Calculations on an α-In2Se3-type monolayer of Al2SeTe2 (Se-Al-Te-Al-Te from the bottom) (the polar form is the one with its fourfold metal below, uniform polarization reversal at fixed lattice) with HSE06 on r²SCAN+rVV10 geometries (remark: not checked against measurements; not at this method's own saddle) yield a switching barrier (from the polar form) of 153.92 meV per 5-atom cell.

Calculations on Al2Se2Te quintuple layer of α-In2Se3 type (Te-Al-Se-Al-Se from the top) (polar phase with the 4-coordinated metal on the bottom, coherent switching, fixed cell) with r²SCAN (remark: not checked against measurements) yield a switching barrier (from the polar form) of 235.74 meV per 5-atom cell and a switching barrier (back from the reversed form) of 155.46 meV per 5-atom cell.